Q: What does r2SCAN meta-GGA give for HfZrTiNi2Pd2As4 [Pm]?
A: The PDOS(E_F) of arsenic 4p orbitals per eV per atom of As is 0.072.

Q: What does r2SCAN meta-GGA give for NaLiSi2O5·2H2O [C2/c]?
A: The average Bader volume of Na is 8.6 Å^3, the average Bader volume of Li is 3.1 Å^3, the average Bader volume of H is 1.9 Å^3, the average Bader volume of Si is 2.8 Å^3 and the average Bader volume of O is 17.6 Å^3.

Task: estimate the r2SCAN+rVV10 result for Cs2BiGaBr6 [I4/m].
Answer: energy above the convex hull 81 meV/atom, crystal binding energy relative to isolated atoms 2.91 eV per atom, volumetric mass density 4.58 g/cm^3 and SOC-corrected formation energy -1.281 eV per atom

Task: estimate the r2SCAN meta-GGA result for HfRh6SiP3 [P-6].
Answer: L* 77, CIE a* -2, yellowness (b*) 4 and CIELAB chroma C* 5

Q: What does r2SCAN meta-GGA give for La3YPt4 [P-1]?
A: The average Bader volume of La is 21.4 Å^3, the average Bader volume of Y is 15.8 Å^3 and the average Bader volume of Pt is 28.9 Å^3.

Q: What does r2SCAN+rVV10 shifted to the HSE06 gap give for C2H9N4NaO3S [P-1]?
A: The photon energy hν at the 1 per micron onset of direct absorption is 4.64 eV, the computed energy difference ΔE (absorption onset minus band gap) is 0.02 eV, the photon energy hν at the 10 per micron onset of direct absorption is 4.79 eV, the optical absorption coefficient for vertical transitions at a wavelength of 589 nm is 0.00 per μm and the ideal solar cell efficiency for a 0.5 μm thick absorber with direct absorption only is 0.0 %.

Q: What does r2SCAN meta-GGA give for Zr3Sn [Cmcm]?
A: The modulus of rigidity is 46.3 GPa, the elastic modulus (E) is 121 GPa, the Poisson ratio is 0.31, the volumetric mass density is 7.29 g/cm^3, the K is 103 GPa and the A^U is 0.47.

Q: What does r2SCAN meta-GGA give for Fe5Co4Ge [C2/m]?
A: The average Bader volume of Fe is 10.9 Å^3, the average Bader volume of Co is 11.7 Å^3 and the average Bader volume of Ge is 13.9 Å^3.

Q: What does r2SCAN meta-GGA give for SrRuF6 [P-1]?
A: The 300 K effective density of valence-band states N_V is 1.5e+21 cm^-3 and the splitting between the highest spin-up and highest spin-down valence states is 0.73 eV.

Task: estimate the r2SCAN meta-GGA result for Sn-119 Mossbauer data on Ca2PtSnO6 [P21/c].
Answer: chemical isomer shift of tin relative to SnO2 or CaSnO3 0.19 mm/s, quadrupolar splitting for Sn 0.19 mm/s, zz component of the Sn electric-field-gradient tensor in its principal axis system -2.23 ×10²¹ V/m² and EFG asymmetry (Sn) 0.18

Q: What does r2SCAN meta-GGA give for In5Ga2 [P4/mbm]?
A: The density of electronic states at ε_F is 0.43 per eV per atom.

Q: What does r2SCAN meta-GGA give for Y3AgAl3Sn2 [P-62m]?
A: The occupation n_4d per Y atom is 2.2, the normalized first moment of the occupied Y 4d projected density of states about E_F is -2.37 eV, the occupation n_4d per Ag atom is 9.7, the normalized first moment of the occupied Ag 4d projected density of states about E_F is -6.10 eV, the occupation n_3p per Al atom is 2.3 and the normalized first moment of the occupied Al 3p projected density of states about E_F is -3.36 eV.

Task: estimate the r2SCAN meta-GGA result for Np-237 Mossbauer data on TlInNpBr6 [P42nm].
Answer: Np isomer shift relative to NpAl2 0.00 mm/s

Task: estimate the r2SCAN meta-GGA result for LaYMg2 [Fm-3m].
Answer: modulus of rigidity 22.6 GPa, elastic modulus (E) 56.7 GPa, Poisson ratio 0.25, volumetric mass density 3.88 g/cm^3, K 38.1 GPa and A^U 2.2

Task: estimate the r2SCAN+rVV10 shifted to the HSE06 gap result for C17H16OS [P-1].
Answer: refractive index extrapolated to infinite wavelength 1.78, electronic dielectric constant 3.16, index of refraction at 589 nm 1.82, long-wavelength refractive-index anisotropy 0.162, optical birefringence at 589 nm 0.178 and Abbe number 28

Q: What does r2SCAN meta-GGA give for Ca2MgAu2Al3 [Cm]?
A: The PDOS(E_F) of calcium 3d orbitals per eV per atom of Ca is 0.40, the PDOS(E_F) of gold 5d orbitals per eV per atom of Au is 0.058 and the PDOS(E_F) of aluminum 3p orbitals per eV per atom of Al is 0.42.

Q: What does r2SCAN meta-GGA give for RaNiH6 [R-3m]?
A: The energy above the convex hull is 0.0 meV/atom, the crystal binding energy relative to isolated atoms is 2.83 eV per atom, the volumetric mass density is 5.09 g/cm^3 and the SOC-corrected formation energy is -0.316 eV per atom.

Q: What does r2SCAN meta-GGA give for TiNiH3 [Cmcm]?
A: The PDOS(E_F) of titanium 3d orbitals per eV per atom of Ti is 0.99, the PDOS(E_F) of nickel 3d orbitals per eV per atom of Ni is 0.49 and the PDOS(E_F) of hydrogen 1s orbitals per eV per atom of H is 0.017.

Q: What does r2SCAN meta-GGA give for TiNbIrPt [Pmmm]?
A: The interband part of Im ε(ω) at a photon energy of 0.5 eV is 48, the interband part of Im ε(ω) at a photon energy of 0.75 eV is 28, the interband part of Im ε(ω) at a photon energy of 1 eV is 17, the interband part of Im ε(ω) at a photon energy of 1.25 eV is 15, the interband part of Im ε(ω) at a photon energy of 1.5 eV is 20 and the interband part of Im ε(ω) at a photon energy of 2 eV is 29.

Task: estimate the r2SCAN meta-GGA result for Sc4CoNi3 [P4/mmm].
Answer: modulus of rigidity 55.7 GPa, elastic modulus (E) 143 GPa, Poisson ratio 0.29, volumetric mass density 5.52 g/cm^3, K 112 GPa and A^U 0.03

Task: estimate the r2SCAN meta-GGA result for Ba2CuAu3Ge4 [P-4m2].
Answer: unscreened plasma frequency 4.51 eV, Fermi velocity v_F (rms) 6.55 ×10⁵ m/s, λ × ρ_0 16.5 ×10⁻¹⁶ Ω m², smallest intraband plasma frequency 3.25 eV, largest principal value of ω_p 5.03 eV and ρλ product along the best axis 12.9 ×10⁻¹⁶ Ω m²

Task: estimate the r2SCAN meta-GGA result for SrPd2Pt [R-3m].
Answer: average Bader volume of Sr 17.4 Å^3, average Bader volume of Pd 19.3 Å^3 and average Bader volume of Pt 21.3 Å^3

Q: What does r2SCAN meta-GGA give for V2Se3 [P-1]?
A: The occupation n_3d per V atom is 3.7, the normalized first moment of the occupied V 3d projected density of states about E_F is -1.93 eV, the occupation n_4p per Se atom is 4.6 and the normalized first moment of the occupied Se 4p projected density of states about E_F is -3.34 eV.

Task: estimate the r2SCAN meta-GGA result for NiRhPt2 [Cmmm].
Answer: L* 89, CIE a* 0.00, yellowness (b*) 3 and CIELAB chroma C* 3